Task: estimate the DFT (PBEsol) result for the (010) surface plane of TiMoP<sub>2</sub> in Imm2 (6.6 Å film).
Answer: surface energy 2.49 J/m2

Q: What does DFT (PBEsol) give for the (10-11) surface plane of IrCo<sub>6</sub> in R-3 (12.5 Å film)?
A: The electron work function is 4.47 eV.